Simulation summary

At the PBE level, ordered NbAs<sub>0.5</sub>P<sub>0.5</sub> (Pc, No. 7) (-2.25% biaxial strain in the (001) plane) shows a distance from As to its farthest first-shell neighbor of 2.592 Å and a relative change in the (001) interplanar spacing of 2.325 %.

According to PBEsol, KRbAs<sub>2</sub>F<sub>12</sub> (P-1, No. 2) has a distance from As to its farthest first-shell neighbor of 1.755 Å.

According to PBE+D3(BJ), As2Se3 (C2/m) (-1% uniaxial strain along [001]) has a distance from As to its farthest first-shell neighbor of 2.769 Å and an average transverse strain of 0.245 %.

At the PBE+D3(BJ) level, ordered Se<sub>1.5</sub>S<sub>5.5</sub>As (P-1, No. 2) (+0.8% uniaxial strain along [001]) shows a distance from As to its farthest first-shell neighbor of 2.260 Å and an average transverse strain of -0.112 %.

At the PBEsol level, Ba<sub>3</sub>B<sub>2</sub>As<sub>4</sub> (P2<sub>1</sub>2<sub>1</sub>2<sub>1</sub>, No. 19) (+2% biaxial strain in the (010) plane) shows a distance from As to its farthest first-shell neighbor of 1.874 Å and a relative change in the (010) interplanar spacing of -1.560 %.

According to PBE, orthorhombic Cu<sub>3</sub>AsS<sub>4</sub> (+0.5% biaxial strain in the (001) plane) has a distance from As to its farthest first-shell neighbor of 2.311 Å and a relative change in the (001) interplanar spacing of -0.353 %.

According to PBE, Al<sub>2</sub>GaAs<sub>2</sub>P (Cm, No. 8) (+1.2% uniaxial strain along [100]) has a distance from As to its farthest first-shell neighbor of 2.504 Å and an average transverse strain of -0.236 %.

At the PBE level, Al<sub>3</sub>Ga<sub>2</sub>P<sub>2</sub>As<sub>3</sub> (Imm2, No. 44) (-2% biaxial strain in the (100) plane) shows a distance from As to its farthest first-shell neighbor of 2.460 Å and a relative change in the (100) interplanar spacing of 1.221 %.

At the r²SCAN level, Li<sub>2</sub>AsPS<sub>6</sub> (Cm, No. 8) (+3% biaxial strain in the (100) plane) shows a distance from As to its farthest first-shell neighbor of 2.264 Å and a relative change in the (100) interplanar spacing of -1.000 %.

According to r2SCAN+D3(BJ), As<sub>4</sub>S<sub>4</sub>TeSe (Imm2, No. 44) (+1.5% uniaxial strain along [100]) has a distance from As to its farthest first-shell neighbor of 2.499 Å and an average transverse strain of 0.040 %.

According to PBEsol, AlIn5As6 (Cm) (-1% uniaxial strain along [010]) has a distance from As to its farthest first-shell neighbor of 2.642 Å and an average transverse strain of 0.303 %.

At the PBE+D3(BJ) level, Sb<sub>2</sub>AsPF (C2/m, No. 12) (+1% biaxial strain in the (001) plane) shows a distance from As to its farthest first-shell neighbor of 2.725 Å and a relative change in the (001) interplanar spacing of -0.741 %.

According to PBEsol, B4NP2As (Amm2) (at 8 GPa) has a distance from As to its farthest first-shell neighbor of 2.005 Å and a (V − V<sub>0</sub>)/V<sub>0</sub> of -4.080 %.

According to PBEsol, GaIn<sub>2</sub>AsSb<sub>2</sub> (Pmn2<sub>1</sub>, No. 31) has a distance from As to its farthest first-shell neighbor of 2.674 Å.

At the PBE level, Ta3NbAs3P (C2) (+1.6% biaxial strain in the (001) plane) shows a distance from As to its farthest first-shell neighbor of 2.690 Å and a relative change in the (001) interplanar spacing of -0.641 %.

At the PBE level, Ca<sub>3</sub>AsSb (Pmm2, No. 25) (+2% biaxial strain in the (001) plane) shows a distance from As to its farthest first-shell neighbor of 3.064 Å and a relative change in the (001) interplanar spacing of -1.242 %.